Simulation summary

AsNaSn in No. 186
functional: PET-MAD-S 1.6 (machine-learned potential)
lowest zone-center optical phonon frequency (negative if imaginary): 41.67 cm^-1

ZrRuCoMg in F-43m
functional: HSE06
remark: doubtful: a missing or small moment may come from starting with too little spin, or none
lowest zone-center optical phonon frequency (negative if imaginary): 194.3 cm^-1

Ga6InP7 in No. 160
functional: MACE-MPA-0 (machine-learned potential)
lowest zone-center optical phonon frequency (negative if imaginary): 39.36 cm^-1

C5H4I2OS2 in C2/c
functional: rVV10
lowest zone-center optical phonon frequency (negative if imaginary): 36.89 cm^-1